product complex of the gas-phase silylation Ir(MeCp)(cod) + SiH4 → Ir(SiH3)(cod) + MeCpH, singlet; MeCpH: 1-methylcyclopentadiene, cod: 1,5-cyclooctadiene by ωB97M-V//ωB97X-D3(BJ) (remark: not checked against measurements) -> ΔH_298 with respect to the isolated reactants -15.1 kJ mol⁻¹